Computed values

| Formula | Space group | Theory | Result |
|---|---|---|---|
| CuAu2Zn | I-4m2 | PBEsol | elastic modulus C$_{13}$ 137.1 GPa; elastic modulus C$_{33}$ 197.9 GPa; elastic modulus C$_{44}$ 27.47 GPa; direction-averaged Drude plasma frequency 8.072 eV; ab-plane unscreened plasma frequency 7.737 eV; c-axis unscreened plasma energy 8.704 eV |
| Pb$_3$Zr$_2$SnO$_9$ | No. 156 | PBEsol | elastic modulus C$_{13}$ 82.91 GPa; elastic modulus C$_{33}$ 193.8 GPa; elastic modulus C$_{44}$ 39.16 GPa; ν$_{VRH}$ 0.321; speed of sound (longitudinal, polycrystalline) 4.971 km/s; polycrystalline transverse sound velocity 2.553 km/s |
| RuAg$_3$ | No. 187 | PBEsol | elastic modulus C$_{13}$ 93.30 GPa; elastic modulus C$_{33}$ 241.8 GPa; elastic modulus C$_{44}$ 34.96 GPa; ν$_{VRH}$ 0.351; speed of sound (longitudinal, polycrystalline) 4.476 km/s; polycrystalline transverse sound velocity 2.142 km/s |
| BaV$_2$PdO$_8$ | No. 147 | PBEsol | elastic modulus C$_{13}$ 31.66 GPa; elastic modulus C$_{33}$ 82.54 GPa; elastic modulus C$_{44}$ 42.33 GPa; ν$_{VRH}$ 0.191; speed of sound (longitudinal, polycrystalline) 4.167 km/s; polycrystalline transverse sound velocity 2.576 km/s |
| Sr$_2$MgCu | No. 99 | HSE06 | elastic modulus C$_{13}$ 14.42 GPa; elastic modulus C$_{33}$ 40.33 GPa; elastic modulus C$_{44}$ 11.68 GPa; ν$_{VRH}$ 0.255; speed of sound (longitudinal, polycrystalline) 3.420 km/s; polycrystalline transverse sound velocity 1.962 km/s |
| Ba$_2$NiHg | No. 160 | PBEsol | elastic modulus C$_{13}$ 8.07 GPa; elastic modulus C$_{33}$ 19.63 GPa; elastic modulus C$_{44}$ 4.21 GPa; ν$_{VRH}$ 0.396; speed of sound (longitudinal, polycrystalline) 1.982 km/s; polycrystalline transverse sound velocity 0.824 km/s |
| Cs2MgGeTe4 | I-42m | PBEsol | elastic modulus C$_{13}$ 7.47 GPa; elastic modulus C$_{33}$ 47.67 GPa; elastic modulus C$_{44}$ 6.73 GPa; ν$_{VRH}$ 0.295; speed of sound (longitudinal, polycrystalline) 2.385 km/s; polycrystalline transverse sound velocity 1.286 km/s |
| MgLuNO | P4/mmm | PBEsol | elastic modulus C$_{13}$ 88.12 GPa; elastic modulus C$_{33}$ 373.4 GPa; elastic modulus C$_{44}$ 132.2 GPa; ν$_{VRH}$ 0.190; speed of sound (longitudinal, polycrystalline) 6.491 km/s; polycrystalline transverse sound velocity 4.016 km/s |
| Pb$_2$FeO$_2$F$_2$ | No. 139 | PBEsol | elastic modulus C$_{13}$ 75.88 GPa; elastic modulus C$_{33}$ 148.2 GPa; elastic modulus C$_{44}$ 32.98 GPa; maximum local spin moment 2.768 μB; ν$_{VRH}$ 0.336; speed of sound (longitudinal, polycrystalline) 4.045 km/s |
| Cu$_4$HfTe$_4$ | No. 121 | PBEsol | elastic modulus C$_{13}$ 47.97 GPa; elastic modulus C$_{33}$ 100.7 GPa; elastic modulus C$_{44}$ 33.15 GPa; ν$_{VRH}$ 0.294; speed of sound (longitudinal, polycrystalline) 3.717 km/s; polycrystalline transverse sound velocity 2.008 km/s |
| Sr$_2$Ca$_2$Bi$_2$S | No. 139 | AM05 | elastic modulus C$_{13}$ 12.86 GPa; elastic modulus C$_{33}$ 81.40 GPa; elastic modulus C$_{44}$ 17.66 GPa; ν$_{VRH}$ 0.226; speed of sound (longitudinal, polycrystalline) 3.701 km/s; polycrystalline transverse sound velocity 2.203 km/s |
| Ag2GaBS4 | I-4 | r2SCAN | elastic modulus C$_{13}$ 69.48 GPa; elastic modulus C$_{33}$ 94.41 GPa; elastic modulus C$_{44}$ 17.80 GPa; ν$_{VRH}$ 0.383; speed of sound (longitudinal, polycrystalline) 4.806 km/s; polycrystalline transverse sound velocity 2.091 km/s |
| ScInSe2 | R-3m | r2SCAN | elastic modulus C$_{13}$ 27.04 GPa; elastic modulus C$_{33}$ 85.03 GPa; elastic modulus C$_{44}$ 25.30 GPa; ν$_{VRH}$ 0.255; speed of sound (longitudinal, polycrystalline) 3.960 km/s; polycrystalline transverse sound velocity 2.272 km/s |
| Ca$_2$SnSe$_3$ | No. 164 | PBEsol | elastic modulus C$_{13}$ 38.82 GPa; elastic modulus C$_{33}$ 86.79 GPa; elastic modulus C$_{44}$ 43.81 GPa; ν$_{VRH}$ 0.251; speed of sound (longitudinal, polycrystalline) 4.521 km/s; polycrystalline transverse sound velocity 2.608 km/s |
| PdAu$_2$In | No. 123 | PBEsol | elastic modulus C$_{13}$ 141.5 GPa; elastic modulus C$_{33}$ 181.7 GPa; elastic modulus C$_{44}$ 39.41 GPa; direction-averaged Drude plasma frequency 6.524 eV; ab-plane unscreened plasma frequency 6.847 eV; c-axis unscreened plasma energy 5.825 eV |
| W2GaC | R3m | PBEsol | elastic modulus C$_{13}$ 225.7 GPa; elastic modulus C$_{33}$ 363.2 GPa; elastic modulus C$_{44}$ 141.2 GPa; ν$_{VRH}$ 0.319; speed of sound (longitudinal, polycrystalline) 4.790 km/s; polycrystalline transverse sound velocity 2.470 km/s |
| ZnAl$_2$SnN$_4$ | No. 121 | PBEsol | elastic modulus C$_{13}$ 140.9 GPa; elastic modulus C$_{33}$ 244.6 GPa; elastic modulus C$_{44}$ 128.2 GPa; ν$_{VRH}$ 0.283; speed of sound (longitudinal, polycrystalline) 7.526 km/s; polycrystalline transverse sound velocity 4.141 km/s |
| ZrSi4C5 | I-4 | PBEsol | elastic modulus C$_{13}$ 152.5 GPa; elastic modulus C$_{33}$ 310.8 GPa; elastic modulus C$_{44}$ 123.9 GPa; ν$_{VRH}$ 0.289; speed of sound (longitudinal, polycrystalline) 9.265 km/s; polycrystalline transverse sound velocity 5.045 km/s |
| Gd$_3$As$_2$Bi | No. 164 | PBEsol | elastic modulus C$_{13}$ 54.06 GPa; elastic modulus C$_{33}$ 106.0 GPa; elastic modulus C$_{44}$ 60.26 GPa; maximum local spin moment 6.980 μB; ν$_{VRH}$ 0.261; speed of sound (longitudinal, polycrystalline) 3.754 km/s |
| CaZn$_3$O$_4$ | No. 115 | BLYP | elastic modulus C$_{13}$ 115.7 GPa; elastic modulus C$_{33}$ 143.0 GPa; elastic modulus C$_{44}$ 41.20 GPa; ν$_{VRH}$ 0.379; speed of sound (longitudinal, polycrystalline) 6.152 km/s; polycrystalline transverse sound velocity 2.717 km/s |
| LaFBrI | No. 160 | rVV10 | elastic modulus C$_{13}$ 11.26 GPa; elastic modulus C$_{33}$ 30.81 GPa; elastic modulus C$_{44}$ 7.60 GPa; ν$_{VRH}$ 0.294 |
| CsNaS | P-6m2 | vdW-DF3-opt1 | elastic modulus C$_{13}$ 8.49 GPa; elastic modulus C$_{33}$ 32.81 GPa; elastic modulus C$_{44}$ 8.91 GPa; ν$_{VRH}$ 0.285; speed of sound (longitudinal, polycrystalline) 3.312 km/s; polycrystalline transverse sound velocity 1.815 km/s |
| Al3PAs2 | I-4m2 | PBEsol | elastic modulus C$_{13}$ 58.10 GPa; elastic modulus C$_{33}$ 113.8 GPa; elastic modulus C$_{44}$ 53.83 GPa; ν$_{VRH}$ 0.271; estimated Vickers hardness (empirical correlation) 6.295 GPa; speed of sound (longitudinal, polycrystalline) 6.352 km/s |
| LiCdPTe$_4$ | No. 82 | optB88-vdW | elastic modulus C$_{13}$ 17.90 GPa; elastic modulus C$_{33}$ 26.21 GPa; elastic modulus C$_{44}$ 11.88 GPa; ν$_{VRH}$ 0.319; speed of sound (longitudinal, polycrystalline) 2.647 km/s; polycrystalline transverse sound velocity 1.365 km/s |